Relaxed structures from a DFT study of these cases:
- an O vacancy with added H near the interface of SiO2 on the polar faces of 4H-SiC
- an O vacancy near the interface of SiO2 on the polar faces of 4H-SiC

They can include metastable forms and reference structures, such as a clean host or a free molecule. Learned potentials proposed many of the starting structures, and made any amorphous part.

A periodic cell (C91H9O62Si120, charge +1), relaxed in r2SCAN:
282
Lattice="11.0972 0 0 -0.4268 11.089 0 -0.8096 0.6209 25.9901" pbc="T T T"
C 4.059 4.648 0.5
C 3.168 7.635 0.619
C 7.959 1.051 0.737
C 4.929 1.648 0.653
C 0.974 5.31 0.727
C 6.157 6.874 0.699
C 8.274 9.042 0.694
C 10.85 0.123 0.761
C 1.885 2.392 0.759
C 10.013 3.062 0.783
C 7.032 3.901 0.776
C 9.185 6.078 0.805
C 0.182 8.3 0.799
C 5.303 9.828 0.779
C 2.317 10.57 0.754
Si 3.622 2.911 1.237
Si 2.753 5.864 1.171
Si 5.738 5.141 1.295
Si 7.854 7.333 1.347
Si 4.875 8.097 1.331
Si 1.894 8.828 1.34
Si 7.031 10.333 1.273
Si 1.459 0.672 1.379
Si 6.595 2.187 1.351
Si 0.605 3.589 1.385
Si 8.737 4.33 1.388
Si -0.226 6.596 1.433
Si 9.982 9.511 1.376
Si 4.032 11.053 1.363
Si 9.631 1.376 1.496
C 2.748 5.855 3.126
C 6.592 2.162 3.237
C 3.617 2.911 3.164
C 5.725 5.123 3.195
C 7.874 7.331 3.231
C 4.875 8.083 3.215
C 1.902 8.816 3.23
C 7.031 10.322 3.192
C 4.032 11.047 3.242
C 1.466 0.679 3.26
C 9.599 1.399 3.331
C 0.616 3.62 3.264
C 8.733 4.368 3.261
C -0.224 6.583 3.287
C 9.997 9.532 3.258
Si 5.307 3.398 3.845
Si 2.337 4.138 3.824
Si 4.445 6.353 3.825
Si 6.588 8.582 3.837
Si 6.168 0.44 3.863
Si 3.181 1.19 3.858
Si 0.207 1.907 3.922
Si 8.296 2.645 3.892
Si 10.442 4.856 3.893
Si 7.436 5.606 3.855
Si 1.494 7.083 3.852
Si 9.579 7.815 3.889
Si 3.603 9.318 3.866
Si 0.616 10.037 3.881
Si 8.723 10.762 3.9
C 5.308 3.393 5.748
C 2.338 4.137 5.738
C 7.437 5.608 5.75
C 4.449 6.355 5.732
C 6.585 8.577 5.739
C 6.165 0.429 5.758
C 3.179 1.185 5.764
C 0.196 1.909 5.799
C 8.293 2.644 5.775
C 10.438 4.862 5.774
C 1.488 7.086 5.751
C 9.58 7.82 5.774
C 3.602 9.315 5.763
C 0.616 10.041 5.778
C 8.719 10.767 5.784
Si 1.476 0.68 6.408
Si 9.574 1.408 6.393
Si 6.581 2.15 6.382
Si 3.607 2.905 6.39
Si 0.635 3.641 6.386
Si 8.723 4.374 6.378
Si 5.725 5.123 6.365
Si 2.757 5.856 6.386
Si -0.222 6.591 6.377
Si 7.86 7.34 6.369
Si 4.879 8.079 6.375
Si 1.902 8.81 6.394
Si 10.005 9.544 6.405
Si 7.01 10.29 6.4
Si 4.031 11.038 6.394
C 7.855 7.348 8.249
C 1.472 0.684 8.302
C 9.57 1.406 8.27
C 6.575 2.141 8.27
C 3.607 2.899 8.294
C 0.637 3.642 8.269
C 8.724 4.372 8.26
C 5.72 5.126 8.253
C 2.752 5.856 8.289
C -0.22 6.596 8.257
C 4.88 8.079 8.276
C 1.899 8.812 8.289
C 10.003 9.55 8.294
C 7.007 10.294 8.297
C 4.027 11.034 8.296
Si 6.985 3.872 8.848
Si 9.154 6.13 8.838
Si 7.867 0.932 8.926
Si 4.876 1.665 8.945
Si 1.902 2.415 8.933
Si 10.032 3.122 8.861
Si 4.027 4.623 8.924
Si 1.045 5.361 8.919
Si 6.157 6.846 8.898
Si 3.181 7.58 8.924
Si 0.19 8.316 8.912
Si 8.288 9.062 8.917
Si 5.302 9.799 8.931
Si 2.324 10.537 8.926
Si -0.671 11.281 8.919
C 10.042 3.111 10.728
C 6.975 3.862 10.705
C 9.151 6.136 10.692
C 7.869 0.938 10.844
C 1.898 2.423 10.846
C 4.029 4.623 10.837
C 1.041 5.358 10.836
C 6.156 6.845 10.801
C 3.183 7.583 10.836
C 0.182 8.312 10.808
C 8.283 9.064 10.821
C 5.3 9.8 10.843
C 2.316 10.539 10.821
C -0.676 11.29 10.818
C 4.872 1.663 10.881
Si 8.723 4.371 11.118
Si 1.463 0.691 11.429
Si 5.761 5.107 11.402
Si -0.269 6.577 11.412
Si 7.871 7.317 11.406
Si 1.886 8.813 11.433
Si 10.003 9.559 11.416
Si 9.579 1.442 11.467
Si 6.596 2.177 11.464
Si 3.593 2.913 11.504
Si 0.595 3.637 11.471
Si 2.754 5.858 11.464
Si 4.891 8.075 11.473
Si 7.005 10.299 11.466
Si 4.011 11.012 11.493
C 8.728 4.355 12.845
C 1.465 0.693 13.298
C 5.803 5.095 13.293
C -0.299 6.55 13.32
C 7.886 7.29 13.311
C 1.865 8.808 13.315
C 10.002 9.576 13.293
C 6.608 2.19 13.41
C 0.558 3.642 13.442
C 2.773 5.871 13.379
C 4.907 8.071 13.424
C 6.998 10.305 13.373
C 4.002 10.993 13.426
C 9.572 1.47 13.455
C 3.576 2.929 13.471
Si 7.626 5.457 13.817
Si 8.345 2.896 13.901
Si 10.184 4.811 13.872
Si 4.541 6.317 13.928
Si 1.407 7.083 13.913
Si 9.583 7.831 13.872
Si 0.606 10.056 13.907
Si 6.137 0.454 14.005
Si 3.152 1.163 13.983
Si 0.211 1.889 14.02
Si 5.334 3.424 13.968
Si 2.252 4.2 14.049
Si 6.646 8.544 13.989
Si 3.542 9.227 14.046
Si 8.715 10.799 13.954
C 8.705 4.426 15.17
H 1.248 7.147 15.362
O 9.523 7.966 15.509
O 5.934 0.523 15.64
O 2.956 1.062 15.635
O 5.472 3.622 15.621
O 4.782 6.188 15.573
O 6.966 8.589 15.631
O 0.675 10.22 15.561
O 8.72 10.546 15.594
O 0.406 1.662 15.694
O 2.076 4.445 15.688
O 3.322 8.947 15.675
Si 8.471 9.031 16.147
Si 1.522 0.556 16.238
H 8.691 4.47 16.255
Si 5.189 4.939 16.508
H 10.347 1.602 17.107
Si 2.427 5.122 17.114
O 2.419 6.733 17.114
Si 3.056 8.229 17.114
Si 6.071 0.807 17.208
O 7.335 1.809 17.391
O 3.936 4.613 17.489
O 6.318 5.26 17.638
O 8.724 8.986 17.723
O 4.513 8.117 17.804
O 1.235 11.512 17.846
O 5.886 10.441 17.92
O 9.925 1.403 17.959
O 2.084 9.098 18.079
O 1.532 4.537 18.327
Si 8.58 2.148 18.37
O 8.775 3.768 18.422
O 8.929 6.475 18.686
Si 5.516 9.029 18.661
Si 4.59 2.005 18.815
Si 8.373 7.987 18.935
Si 1.455 10.312 18.945
O 6.754 8.049 19.032
O 3.125 2.601 19.146
Si 5.963 5.044 19.212
O 5.65 3.326 19.378
Si 8.788 5.042 19.428
Si 1.973 3.658 19.625
O 0.038 10.003 19.639
O 8.081 1.612 19.829
H 4.843 5.769 19.78
H 6.353 2.898 19.913
O 5.038 1.028 20.02
O 4.797 9.428 20.044
O 7.294 5.099 20.113
O 0.649 2.908 20.185
O 2.49 10.678 20.167
O 9.03 8.551 20.28
O 9.905 4.797 20.551
Si 4.051 10.721 20.64
O 2.513 4.621 20.844
Si 10.069 9.669 20.809
O 9.188 10.966 21.233
Si 8.676 1.192 21.291
Si -0.412 3.55 21.257
O 9.617 2.443 21.712
O 1.077 6.688 21.711
Si 1.712 5.25 22.137
O -0.24 9.011 22.058
O 7.348 1.013 22.216
O 4.515 10.795 22.176
O 0.487 4.198 22.448
Si 0.216 7.619 22.735
Si 5.629 11.573 23.082
O 9.994 6.767 23.177
O 2.576 5.537 23.468
O 5.234 1.605 23.858
O 1.168 7.911 24.013
O 8.845 4.465 24.092
O 4.096 3.712 24.219
O 9.767 2.043 24.31
O 5.094 6 24.31
O 3.946 8.195 24.262
O 6.687 8.252 24.279
O 2.383 10.121 24.323
O 8.704 10.398 24.32
O 6.159 10.645 24.267
O 0 11.249 24.327
O 2.629 1.586 24.361
Si 9.604 5.881 24.47
Si 3.688 5.193 24.608
Si 4.068 2.223 24.769
Si 5.328 7.523 24.825
Si 2.448 8.567 24.761
Si 7.32 9.68 24.833
Si 1.499 11.326 24.904
Si 9.635 11.64 24.891
Si 8.804 3.132 25.05
O 7.454 2.144 25.325
O -0.079 5.676 25.282
O 8.563 6.775 25.343
H 0.993 3.026 25.654
H 6.254 4.508 25.672
H -0.649 8.874 25.693
H 4.46 10.46 25.676

A periodic cell (C91H9O62Si120, charge +3), relaxed in HSE06:
282
Lattice="11.0972 0 0 -0.4268 11.089 0 -0.8096 0.6209 25.9901" pbc="T T T"
C 4.072 4.641 0.527
C 3.181 7.634 0.648
C 7.972 1.053 0.743
C 4.943 1.645 0.657
C 0.978 5.309 0.736
C 6.163 6.87 0.719
C 8.273 9.048 0.693
C 10.859 0.124 0.778
C 1.896 2.389 0.774
C 10.021 3.064 0.803
C 7.041 3.899 0.795
C 9.187 6.076 0.827
C 0.188 8.298 0.816
C 5.317 9.826 0.787
C 2.327 10.567 0.767
Si 2.759 5.861 1.187
Si 3.634 2.905 1.252
Si 5.748 5.138 1.316
Si 4.887 8.096 1.349
Si 7.041 10.337 1.288
Si 1.469 0.669 1.393
Si 6.608 2.184 1.363
Si 0.616 3.587 1.4
Si 8.743 4.329 1.412
Si 7.86 7.335 1.358
Si 1.901 8.826 1.357
Si 9.986 9.509 1.383
Si 4.043 11.049 1.37
Si 9.64 1.374 1.512
Si -0.219 6.593 1.45
C 2.757 5.849 3.136
C 6.601 2.156 3.248
C 3.628 2.903 3.175
C 5.735 5.118 3.21
C 7.882 7.329 3.242
C 4.884 8.08 3.23
C 1.91 8.811 3.243
C 7.04 10.318 3.203
C 4.041 11.042 3.249
C 1.475 0.673 3.271
C 9.608 1.394 3.345
C 0.626 3.615 3.276
C 8.742 4.362 3.281
C -0.216 6.578 3.302
C 10.003 9.528 3.266
Si 5.316 3.392 3.849
Si 2.348 4.131 3.827
Si 4.454 6.347 3.828
Si 6.598 8.578 3.841
Si 6.176 0.434 3.866
Si 3.191 1.183 3.861
Si 0.218 1.901 3.927
Si 8.304 2.638 3.898
Si 10.452 4.85 3.9
Si 7.445 5.602 3.86
Si 1.503 7.078 3.857
Si 9.587 7.811 3.892
Si 3.611 9.313 3.87
Si 0.623 10.031 3.883
Si 8.732 10.756 3.904
C 2.349 4.129 5.742
C 4.458 6.347 5.735
C 6.594 8.569 5.743
C 6.173 0.419 5.761
C 3.188 1.176 5.768
C 0.206 1.9 5.805
C 8.301 2.634 5.781
C 5.317 3.383 5.751
C 10.449 4.854 5.782
C 7.447 5.6 5.754
C 1.499 7.078 5.756
C 9.589 7.812 5.779
C 3.61 9.308 5.768
C 0.625 10.033 5.782
C 8.728 10.758 5.788
Si 1.486 0.671 6.401
Si 9.584 1.398 6.382
Si 6.589 2.14 6.373
Si 3.617 2.896 6.383
Si 0.646 3.632 6.379
Si 8.732 4.364 6.37
Si 5.733 5.115 6.356
Si 2.767 5.848 6.379
Si -0.21 6.584 6.369
Si 7.869 7.331 6.358
Si 4.888 8.07 6.366
Si 1.911 8.802 6.388
Si 10.015 9.535 6.395
Si 7.018 10.28 6.391
Si 4.04 11.029 6.387
C 5.729 5.114 8.247
C 7.865 7.334 8.242
C 1.483 0.673 8.304
C 9.581 1.392 8.266
C 6.584 2.128 8.265
C 3.616 2.888 8.292
C 0.649 3.63 8.267
C 8.735 4.359 8.258
C 2.763 5.844 8.286
C -0.207 6.588 8.256
C 4.887 8.065 8.271
C 1.908 8.802 8.292
C 10.015 9.54 8.291
C 7.016 10.281 8.293
C 4.035 11.023 8.295
Si 10.043 3.108 8.84
Si 6.994 3.861 8.826
Si 9.167 6.117 8.816
Si 7.876 0.919 8.901
Si 4.885 1.654 8.928
Si 1.914 2.403 8.919
Si 4.037 4.611 8.909
Si 1.057 5.349 8.901
Si 6.165 6.832 8.877
Si 3.189 7.568 8.909
Si 0.199 8.307 8.9
Si 8.301 9.046 8.888
Si 5.308 9.784 8.909
Si 2.334 10.526 8.914
Si -0.659 11.269 8.901
C 10.054 3.094 10.716
C 6.986 3.849 10.686
C 9.168 6.118 10.672
C 7.877 0.918 10.829
C 1.91 2.41 10.844
C 4.04 4.61 10.829
C 1.054 5.344 10.823
C 6.166 6.827 10.786
C 3.188 7.568 10.827
C 0.188 8.304 10.812
C 8.3 9.041 10.795
C 5.305 9.779 10.829
C 2.326 10.528 10.823
C -0.665 11.278 10.817
C 4.882 1.651 10.87
Si 8.732 4.356 11.08
Si 1.476 0.68 11.408
Si 9.582 1.426 11.418
Si 6.605 2.17 11.427
Si 0.607 3.626 11.437
Si 5.772 5.09 11.38
Si 2.765 5.843 11.443
Si -0.255 6.56 11.383
Si 7.885 7.291 11.36
Si 4.897 8.051 11.445
Si 1.897 8.799 11.415
Si 10.004 9.551 11.388
Si 7.019 10.265 11.399
Si 3.607 2.903 11.487
Si 4.025 11.001 11.465
C 8.743 4.337 12.811
C 1.475 0.682 13.309
C 5.819 5.072 13.278
C -0.278 6.531 13.296
C 7.908 7.257 13.268
C 1.874 8.797 13.305
C 9.995 9.576 13.315
C 7.013 10.245 13.308
C 6.623 2.173 13.37
C 0.562 3.631 13.425
C 2.781 5.854 13.361
C 4.912 8.037 13.406
C 4.026 10.981 13.418
C 9.565 1.451 13.48
C 3.588 2.921 13.472
Si 10.187 4.801 13.841
Si 7.635 5.431 13.779
Si 9.597 7.801 13.806
Si 6.183 0.423 13.899
Si 0.214 1.89 13.928
Si 8.34 2.899 13.87
Si 4.548 6.277 13.919
Si 1.424 7.065 13.899
Si 6.654 8.477 13.921
Si 0.621 10.038 13.889
Si 8.681 10.781 13.866
Si 3.181 1.157 13.959
Si 5.356 3.404 13.96
Si 2.259 4.195 14.031
Si 3.562 9.21 14.018
C 8.714 4.415 15.133
H 1.272 7.128 15.354
O 9.584 7.972 15.447
O 6.284 0.391 15.546
O 2.989 1.032 15.618
O 5.537 3.583 15.612
O 4.766 6.111 15.564
O 6.983 8.437 15.584
O 3.338 8.961 15.647
O 0.651 10.203 15.555
O 0.451 1.639 15.733
O 2.02 4.461 15.667
O 8.388 10.534 15.75
Si 1.625 0.462 16.248
H 8.691 4.462 16.219
Si 8.453 8.835 16.155
H -0.168 1.898 16.494
Si 5.191 4.872 16.515
Si 7.009 11.249 16.605
Si 2.449 5.13 17.073
O 2.555 6.734 17.107
Si 3.149 8.243 17.088
O 7.941 1.57 17.172
O 3.9 4.484 17.437
O 6.262 5.271 17.666
O 4.635 8.241 17.727
O 8.854 8.852 17.688
O 6.513 10.229 17.73
O 1.277 11.476 17.848
O 10.337 1.881 17.952
O 2.134 9.063 18.055
O 1.514 4.622 18.305
Si 8.789 2.19 18.405
Si 5.774 9.011 18.537
H -0.114 2.139 18.628
O 8.654 3.785 18.565
O 9.081 6.433 18.717
Si 1.54 10.267 18.945
O 6.879 7.931 18.997
Si 8.505 7.922 18.963
Si 5.905 5.267 19.267
O 2.915 2.672 19.435
Si 4.46 2.531 19.509
Si 8.718 5.088 19.54
O 5.07 1.108 19.617
O 5.447 3.702 19.617
O 8.329 1.421 19.731
Si 1.816 3.876 19.699
H 4.84 6.163 19.691
O 0.145 10.021 19.696
O 5.105 9.641 19.846
O 7.245 5.361 20.146
O 2.641 10.659 20.079
O 0.477 3.1 20.157
O 9.118 8.587 20.267
Si 4.205 10.807 20.442
O 9.757 4.861 20.73
O 2.433 4.762 20.892
Si -0.945 9.679 20.86
Si 8.741 1.16 21.289
O 9.29 10.969 21.302
Si -0.512 3.638 21.379
O 9.602 2.447 21.741
O 1.031 6.725 21.79
O 4.587 11.011 21.966
O -0.206 9.034 22.121
O 7.384 1.043 22.15
Si 1.671 5.317 22.246
O 0.476 4.218 22.514
Si 0.193 7.649 22.833
Si 5.671 11.631 23.035
O 9.965 6.803 23.239
O 2.567 5.559 23.538
O 5.251 1.621 23.836
O 8.86 4.455 24.105
O 1.158 7.918 24.09
O 4.079 3.71 24.215
O 6.16 10.622 24.158
O 9.775 2.044 24.329
O 5.098 5.994 24.334
O 3.949 8.186 24.282
O 6.684 8.253 24.301
O 2.392 10.116 24.335
O 8.7 10.414 24.337
O 0.008 11.255 24.345
O 2.654 1.569 24.363
Si 9.585 5.879 24.513
Si 3.704 5.188 24.654
Si 4.082 2.222 24.773
Si 5.331 7.519 24.849
Si 2.462 8.572 24.801
Si 7.31 9.692 24.826
Si 1.51 11.321 24.918
Si 9.644 11.642 24.913
Si 8.813 3.127 25.075
O -0.095 5.684 25.312
O 7.468 2.133 25.351
O 8.531 6.745 25.381
H 1.005 3.018 25.67
H 6.27 4.513 25.691
H -0.64 8.872 25.712
H 4.478 10.455 25.683

A periodic cell (C91H9O62Si120, charge +3), relaxed in HSE06:
282
Lattice="11.0972 0 0 -0.4268 11.089 0 -0.8096 0.6209 25.9901" pbc="T T T"
C 4.061 4.633 0.53
C 8.239 9.061 0.641
C 7.962 1.05 0.741
C 4.925 1.642 0.665
C 0.967 5.305 0.737
C 6.146 6.862 0.717
C 3.171 7.63 0.658
C 10.845 0.123 0.771
C 1.885 2.384 0.777
C 10.011 3.064 0.804
C 7.032 3.893 0.794
C 9.171 6.076 0.826
C 0.172 8.294 0.81
C 5.307 9.823 0.777
C 2.313 10.558 0.767
Si 2.75 5.854 1.19
Si 3.622 2.898 1.258
Si 5.738 5.13 1.316
Si 7.845 7.342 1.335
Si 4.878 8.091 1.349
Si 7.029 10.335 1.285
Si 1.456 0.662 1.39
Si 6.596 2.179 1.359
Si 0.607 3.582 1.402
Si 8.732 4.326 1.414
Si -0.232 6.589 1.448
Si 1.886 8.82 1.359
Si 9.961 9.506 1.358
Si 4.03 11.043 1.367
Si 9.629 1.371 1.512
C 2.751 5.837 3.138
C 6.596 2.144 3.246
C 3.621 2.892 3.18
C 5.729 5.106 3.211
C 7.875 7.324 3.228
C 4.879 8.07 3.23
C 1.902 8.799 3.244
C 7.033 10.307 3.2
C 4.035 11.028 3.248
C 1.468 0.661 3.27
C 9.603 1.385 3.345
C 0.621 3.604 3.278
C 8.736 4.352 3.282
C -0.222 6.567 3.301
C 9.991 9.517 3.251
Si 5.312 3.379 3.85
Si 2.343 4.119 3.831
Si 4.449 6.336 3.829
Si 6.593 8.566 3.839
Si 6.17 0.422 3.864
Si 3.185 1.169 3.861
Si 0.213 1.888 3.927
Si 8.299 2.627 3.898
Si 10.447 4.838 3.9
Si 7.44 5.594 3.854
Si 1.497 7.065 3.857
Si 9.58 7.801 3.886
Si 3.605 9.3 3.87
Si 0.614 10.018 3.878
Si 8.726 10.744 3.9
C 2.349 4.111 5.745
C 4.458 6.329 5.737
C 6.594 8.55 5.743
C 6.173 0.402 5.761
C 3.189 1.157 5.769
C 0.207 1.883 5.806
C 8.302 2.617 5.782
C 5.319 3.366 5.753
C 10.45 4.836 5.783
C 7.448 5.584 5.752
C 1.499 7.059 5.757
C 9.589 7.794 5.775
C 3.611 9.289 5.769
C 0.624 10.015 5.78
C 8.728 10.74 5.786
Si 1.488 0.652 6.402
Si 9.585 1.379 6.382
Si 6.591 2.122 6.375
Si 3.619 2.877 6.385
Si 0.647 3.613 6.381
Si 8.734 4.347 6.37
Si 5.735 5.097 6.356
Si 2.769 5.829 6.382
Si -0.21 6.566 6.369
Si 7.87 7.313 6.358
Si 4.889 8.051 6.368
Si 1.911 8.783 6.389
Si 10.016 9.516 6.395
Si 7.019 10.261 6.39
Si 4.041 11.009 6.389
C 5.736 5.09 8.249
C 7.872 7.309 8.244
C 1.49 0.648 8.306
C 9.588 1.369 8.265
C 6.59 2.104 8.267
C 3.623 2.863 8.296
C 0.656 3.606 8.27
C 8.742 4.336 8.26
C 2.77 5.82 8.292
C -0.2 6.563 8.257
C 4.895 8.04 8.275
C 1.915 8.777 8.295
C 10.022 9.515 8.291
C 7.021 10.255 8.294
C 4.042 10.996 8.298
Si 10.052 3.083 8.843
Si 7.003 3.838 8.827
Si 9.176 6.093 8.819
Si 7.885 0.893 8.899
Si 4.892 1.626 8.93
Si 1.921 2.378 8.923
Si 4.046 4.585 8.913
Si 1.064 5.324 8.906
Si 6.173 6.806 8.882
Si 3.197 7.542 8.914
Si 0.207 8.281 8.902
Si 8.309 9.02 8.887
Si 5.315 9.756 8.914
Si 2.341 10.5 8.919
Si -0.652 11.244 8.902
C 10.07 3.064 10.72
C 7.001 3.822 10.688
C 9.183 6.09 10.678
C 7.892 0.885 10.824
C 1.924 2.38 10.849
C 4.055 4.578 10.836
C 1.066 5.312 10.832
C 6.18 6.794 10.796
C 3.202 7.535 10.835
C 0.204 8.272 10.815
C 8.312 9.009 10.793
C 5.316 9.742 10.839
C 2.338 10.495 10.83
C -0.652 11.248 10.814
C 4.895 1.615 10.872
Si 8.749 4.327 11.082
Si 1.486 0.651 11.416
Si 9.598 1.396 11.423
Si 6.622 2.136 11.413
Si 5.787 5.057 11.388
Si 2.778 5.809 11.447
Si -0.238 6.53 11.392
Si 7.9 7.262 11.364
Si 1.911 8.765 11.424
Si 10.018 9.52 11.383
Si 7.034 10.233 11.397
Si 3.623 2.868 11.489
Si 0.622 3.592 11.453
Si 4.91 8.011 11.46
Si 4.036 10.966 11.473
C 8.766 4.308 12.813
C 1.488 0.649 13.304
C 6.651 2.136 13.344
C 5.841 5.03 13.299
C -0.257 6.5 13.314
C 7.927 7.224 13.276
C 1.894 8.754 13.32
C 10.013 9.54 13.302
C 7.033 10.209 13.306
C 0.584 3.593 13.449
C 2.797 5.812 13.369
C 4.931 7.98 13.441
C 4.045 10.938 13.436
C 9.587 1.42 13.463
C 3.616 2.878 13.481
Si 10.212 4.765 13.848
Si 7.661 5.399 13.784
Si 9.616 7.774 13.811
Si 8.708 10.753 13.846
Si 6.207 0.392 13.884
Si 8.367 2.86 13.856
Si 4.555 6.211 13.943
Si 1.447 7.025 13.918
Si 6.676 8.444 13.928
Si 0.636 10.006 13.881
Si 3.187 1.112 13.971
Si 0.229 1.848 14.004
Si 5.391 3.347 13.95
Si 2.288 4.147 14.029
Si 3.581 9.163 14.04
C 8.733 4.377 15.133
H 1.331 7.06 15.387
O 6.345 0.429 15.529
O 9.601 7.953 15.453
O 0.647 10.166 15.535
O 2.969 1.003 15.622
O 5.632 3.469 15.623
O 4.708 5.919 15.609
O 7.008 8.424 15.592
O 0.395 1.619 15.726
O 2.133 4.418 15.692
O 3.369 8.87 15.666
O 8.441 10.528 15.72
Si 1.543 0.483 16.191
H 8.712 4.427 16.22
Si 8.478 8.827 16.16
Si 5.253 4.723 16.535
Si 7.095 11.286 16.551
H -0.319 1.965 17.044
O 8.058 1.61 17.118
Si 2.506 5.065 17.101
Si 3.21 8.235 17.147
O 2.808 6.637 17.225
O 3.942 4.08 17.498
O 6.173 5.242 17.744
O 8.886 8.854 17.691
O 6.645 10.27 17.675
O 4.676 8.375 17.807
O 1.168 11.456 17.791
O 10.396 2.051 18
O 2.119 9.027 18.052
O 1.503 4.691 18.297
Si 8.749 2.26 18.412
O 8.608 3.836 18.615
Si 5.825 9.181 18.568
H -0.082 2.397 18.693
O 8.993 6.472 18.751
Si 4.257 2.895 18.95
Si 1.556 10.302 18.892
O 4.92 1.434 19.028
Si 8.503 7.993 19.001
O 6.886 8.09 19.107
O 2.748 2.725 19.39
Si 5.803 5.351 19.366
Si 8.634 5.15 19.6
O 8.403 1.422 19.708
Si 1.743 3.943 19.717
H 4.844 6.403 19.665
O 0.223 10.035 19.749
O 5.167 3.9 19.758
O 5.206 10.045 19.751
O 2.697 10.842 19.898
O 0.349 3.232 20.11
Si 4.235 11.264 20.128
O 7.165 5.399 20.206
O 9.185 8.626 20.283
O 9.659 4.947 20.803
O 2.372 4.832 20.887
Si -0.89 9.72 20.888
Si 8.781 1.197 21.297
O 9.34 11.018 21.303
Si -0.573 3.732 21.408
O 9.604 2.498 21.748
O 4.585 11.582 21.656
O 1.012 6.778 21.814
O 7.437 1.152 22.153
O -0.21 9.082 22.183
Si 1.652 5.369 22.261
O 0.452 4.271 22.519
Si 6.07 0.661 22.912
Si 0.17 7.681 22.869
O 9.944 6.822 23.251
O 2.558 5.575 23.548
O 5.269 1.584 23.93
O 6.105 10.546 23.869
O 8.857 4.454 24.098
O 1.129 7.915 24.135
O 4.051 3.697 24.212
O 9.798 2.064 24.328
O 5.089 5.978 24.337
O 3.925 8.164 24.283
O 6.658 8.242 24.3
O 2.381 10.107 24.334
O 8.638 10.47 24.306
O 2.636 1.558 24.367
O -0.013 11.232 24.351
Si 9.572 5.88 24.516
Si 3.693 5.176 24.657
Si 7.234 9.731 24.737
Si 4.061 2.213 24.785
Si 5.312 7.505 24.848
Si 2.45 8.566 24.814
Si 1.492 11.309 24.917
Si 9.624 11.651 24.905
Si 8.817 3.127 25.075
O 7.49 2.108 25.349
O -0.108 5.678 25.313
O 8.51 6.731 25.382
H 0.998 3.013 25.673
H 6.263 4.509 25.69
H -0.646 8.86 25.706
H 4.469 10.454 25.671
